Computed values

We ran GGA-PBEsol on BeCd6Te7 (R3) and found that its bulk modulus is 44 GPa. When Ga3Al5As3Sb5 (R3m) is calculated with PET-OMat-S (machine-learned potential), the bulk modulus is 52 GPa. We ran EAM (force field) on AuPd4 (Immm) and found that its bulk modulus is 184 GPa. We ran r²SCAN on Cr7Ga (I4/mmm) (remark: doubtful) and found that its bulk modulus is 114 GPa. We ran MACE-MPA-0 (machine-learned potential) on Ba2ZnSeO6 (Fm-3m) and found that its bulk modulus is 106 GPa. We ran r²SCAN on hcp Y (P63/mmc) and found that its bulk modulus is 41 GPa. Experimentally, it has a bulk modulus of 40.7 GPa. When Lu2Ni2O7 (Fd-3m) is calculated with HISS, the bulk modulus is 242 GPa. When In2STe2 (Imm2) is calculated with PET-OMAD-S (machine-learned potential), the bulk modulus is 21 GPa.